formula	symmetry	system	theory	remark	result
trigonal CrInBaF6	P3m1, #156	Cd_{In}, 1/6 substitution	B3PW91	doubtful	calculated widest gap in the density of states around E_F 2.141 eV
tetragonal Al2In2SrBaTe8	P422, #89	-	HSE06	-	formation energy referenced to the P4/nbm phases of BaInAlTe4 and SrInAlTe4 0.909 meV per atom
orthorhombic diindium trisulfide (In2S3)	Fddd, #70	V_{In}[0] (site 2 of 2), S-rich limit, 40-atom supercell	PET-OMat-S+D3(BJ) (machine-learned potential)	-	energy of formation 3.07 eV
tetragonal copper indium ditelluride (CuInTe2)	I-42d, #122	Bi_{Cu}, 1/8 substitution	rMS-RPBEl	-	calculated electronic gap between occupied and empty levels 0.000 eV